Ti2CoN [#63]
functional: DFT (PBEsol)
formation enthalpy: -1.09 eV per atom

TiPtZn [#129]
functional: PET-MAD-S 1.6 (machine-learned potential)
volume: 15.8 Å^3/atom

HfZrGa [#194]
functional: r2SCAN meta-GGA
density of states within about 0.2 eV of the Fermi energy: 0.874 states/eV per atom
intraband plasma frequency ω_p (isotropic average): 4.301 eV
bare in-plane plasma frequency ω_p,ab: 3.389 eV
c-axis unscreened plasma energy: 5.703 eV
orientation-averaged ρλ product: 11.16 10⁻¹⁶ Ω m²
basal-plane resistivity scaling figure of merit (ρ_0λ): 16.45 10⁻¹⁶ Ω m²

Li2TlI3 [#115], under 4 GPa pressure
functional: SCAN
computed smallest direct gap: 3.605 eV

ZrTaSi2Te2 [#74]
functional: SCAN+rVV10
volume: 21.6 Å^3/atom

In5Sb3Te3 [#25]
functional: r2SCAN meta-GGA
formation enthalpy: -0.33 eV per atom

Rb2Ag2SeTe [P-6m2], -3% biaxial strain in the (10-10) plane
functional: vdW-DF3-opt2
frequency of the lowest Γ-point optical mode (negative values denote imaginary frequencies): 43.49 cm-1

BaMgZn2Ga2 [#164]
functional: HSE06 hybrid DFT
density of states within about 0.2 eV of the Fermi energy: 0.382 states/eV per atom
G_VRH: 30.33 GPa
Hill-averaged Young's modulus: 74.96 GPa
C11: 105.2 GPa
C12: 29.69 GPa
C13: 19.08 GPa